Q: What does HSE06 give for zinc selenite in Pnma?
A: The calculated minimum direct energy gap is 5.39 eV.

Q: What does HSEsol give for BaMgTe2 in P2/m?
A: The calculated minimum direct energy gap is 2.33 eV and the ρ_calc is 4.53 g/cm^3.

Q: What does r2SCAN0 give for Ba2MgF6 in Fm-3m?
A: The calculated minimum direct energy gap is 9.97 eV, the ρ_calc is 5.23 g/cm^3 and the E_compound − E_competing phases is 65 meV/atom.

Task: estimate the HSE06 result for Bi₂PtO₄ in C2/c.
Answer: calculated minimum direct energy gap 0.84 eV

Q: What does r2SCANh give for Ac₃O₄(N₃) in R-3m?
A: The calculated minimum direct energy gap is 4.35 eV and the ρ_calc is 6.86 g/cm^3.

In experiments on Cs3Bi2Br9 (P-3m1), the band gap is 2.56 eV (undoped).
Task: estimate the r2SCAN+rVV10 result for caesium bismuth bromide perovskite.
Answer: calculated minimum direct energy gap 2.78 eV

Task: estimate the r2SCAN+U result for Mn₃Fe₂SiO₈ in P3m1.
Answer: calculated minimum direct energy gap 1.09 eV

Q: What does HSE06 give for SrHgF4 in I41/amd?
A: The calculated minimum direct energy gap is 4.43 eV.

Q: What does HSE06 give for Ca₂BeReN₄ in I-4?
A: The calculated minimum direct energy gap is 0.81 eV.

Q: What does r2SCAN+U+rVV10 give for ordered W₀.₆Mo₀.₄Cl₃ in C2/m?
A: The calculated minimum direct energy gap is 3.33 eV.

Q: What does HSEsol give for TlAlSe₂ in I-42d?
A: The calculated minimum direct energy gap is 2.77 eV, the ρ_calc is 5.93 g/cm^3 and the E_compound − E_competing phases is 54 meV/atom.

Task: estimate the r2SCAN+U result for LiCrVF₆ in P-31c.
Answer: calculated minimum direct energy gap 1.54 eV

Q: What does PBE give for dysprosium orthoborate in P2₁2₁2₁ (remark: 4f levels left out)?
A: The calculated minimum direct energy gap is 5.33 eV.

Q: What does r2SCAN give for Na₆MgSeS₃ in P6₃mc?
A: The calculated minimum direct energy gap is 2.96 eV.

Q: What does HSE06 give for ullmannite-type BiIrTe?
A: The calculated minimum direct energy gap is 1.26 eV.

Q: What does HSE06 give for RbGeBr3 in Pna21?
A: The calculated minimum direct energy gap is 2.83 eV.

Q: What does r2SCAN+rVV10 give for AgAuF4 in I4/mcm?
A: The calculated minimum direct energy gap is 1.24 eV.

Q: What does HSE06 give for CaSnF6 in Fm-3m?
A: The calculated minimum direct energy gap is 8.10 eV, the ρ_calc is 3.00 g/cm^3 and the E_compound − E_competing phases is -132 meV/atom.

Task: estimate the HSE06 result for potassium metathioborate in R-3c.
Answer: calculated minimum direct energy gap 3.76 eV

Task: estimate the r2SCAN+D4 result for La₂TeI₄ in C2/c (ISPIN = 1).
Answer: calculated minimum direct energy gap 2.41 eV

Task: estimate the r2SCAN result for LuGaO₂ in P6₃mc.
Answer: calculated minimum direct energy gap 2.09 eV

Task: estimate the HSE06 result for α-Zr₂N₂S.
Answer: calculated minimum direct energy gap 2.59 eV, ρ_calc 5.59 g/cm^3 and E_compound − E_competing phases 13 meV/atom

Task: estimate the HSE06 result for RbTaS₃ in P6₃mc.
Answer: calculated minimum direct energy gap 0.96 eV

Task: estimate the HSE06 result for IrSiS₃ in R-3.
Answer: calculated minimum direct energy gap 1.93 eV

Task: estimate the HSE06 result for CsCaSb in P4/nmm.
Answer: calculated minimum direct energy gap 2.52 eV

Experimentally, BiAlO3 (R3c) has a density of 8.201 g/cm³ (perovskite, from unit-cell volume).
Q: What does r2SCANh give for rhombohedral BiAlO₃?
A: The calculated minimum direct energy gap is 4.20 eV, the ρ_calc is 8.53 g/cm^3 and the E_compound − E_competing phases is 57 meV/atom.

Task: estimate the HSE06 result for Cs3RbO2 in Pm.
Answer: calculated minimum direct energy gap 2.22 eV

Task: estimate the HSEsol result for KZn4P3 in R-3m.
Answer: calculated minimum direct energy gap 1.32 eV, ρ_calc 4.17 g/cm^3 and E_compound − E_competing phases -3 meV/atom

Task: estimate the r2SCAN+U result for MnTcBr₆ in P312.
Answer: calculated minimum direct energy gap 1.50 eV

Q: What does HSE06 give for TlIr₅Se₈ in C2/m?
A: The calculated minimum direct energy gap is 0.85 eV.

Q: What does HSE06 give for Cs₂Ta₃I₆Cl₃ in C2/m?
A: The calculated minimum direct energy gap is 1.62 eV and the calculated Eg (with SOC) is 1.56 eV.

Q: What does HSE06 give for Bi₂InTe₃Cl₃ in Cm?
A: The calculated minimum direct energy gap is 2.47 eV and the calculated Eg (with SOC) is 1.46 eV.